Computed values

With PBEsol ΔSCF on r2SCAN geometries, we obtain for titanium replacing hafnium adjacent to strontium replacing hafnium in ZrHfO₄ [No. 7] (polar orthorhombic phase, Hf and Zr in alternate (001) planes, charge -2, atom: Sr with 8 O at 2.26 to 3.05 Å, part of the defect) (remark: such values missed their lab check, which had only other elements) a Sr 3d core-level binding energy shift relative to substitutional Sr on the Hf site in charge state -2 of 0.16 eV.